DFT results

Formula  Symmetry  Theory  Remark  Result
A15 V3Pt  Pm-3n  DFT (r2SCAN)  -  magnetic moment 0.0 Bohr magnetons per atom
Sr4SnSi3  Pmm2  anisotropic Eliashberg theory in PBEsol  -  critical temperature within the anisotropic Migdal–Eliashberg formalism 0.0 K
Zr6N  R-3  PBEsol, quasi-harmonic to first order  -  orientationally averaged linear TEC α at T = 300 K (GGA-PBEsol) 6.3 ×10⁻⁶ K⁻¹; PBEsol mean coefficient of linear thermal expansion (CLTE) between 300 and 1000 K 7.0 ×10⁻⁶ K⁻¹; mode-averaged Grüneisen parameter at 300 K calculated with the PBEsol functional 1.12; thermal pressure coefficient αK_T at 300 K (PBEsol) 2.17 MPa/K
Ba3(BO3)(PO4)  P63mc  DD-r²SCANH with spin-orbit coupling  -  computed bandgap energy 6.6 eV
CaAu  Pm-3m  DFT (PBEsol)  -  density 8.66 g/cm3; density of states at the Fermi level 0.66 per eV per atom
Zr2Be  I4/mcm  isotropic Eliashberg theory in PBEsol  -  isotropic Eliashberg T_c 8.3 K
CsPd4PTe2  P4/mmm  DFT (r2SCAN)  -  formation energy from the elements -0.5 eV atom⁻¹
LiSn2As3O12  Cmm2  r²SCAN+rVV10  -  magnetic moment 0.0 Bohr magnetons per atom
TaMoSe  P4/nmm  r²SCAN+rVV10  -  magnetic moment 0.0 Bohr magnetons per atom
mäkinenite (nickel selenide)  -  r²SCAN+rVV10  the magnetic order is undecided  magnetic moment 0.0 Bohr magnetons per atom
RbVB2O6  P21/c  DFT (r2SCAN)  -  ε_s 6
LuAg4In  F-43m  DFT (PBEsol)  -  phonon-limited electrical resistivity at 300 K in the lowest-resistivity direction 35.21 micro-ohm cm; electrical resistivity anisotropy ratio (max/min) 1.00; phonon contribution to the electrical resistivity at 77 K (Ziman formula) 7.86 micro-ohm cm; phonon-limited temperature coefficient of resistivity α (300 K) 0.34 % per K; Drude scattering time τ at 300 K 25.7 fs; DFT-PBEsol intraband plasma frequency 2.33 eV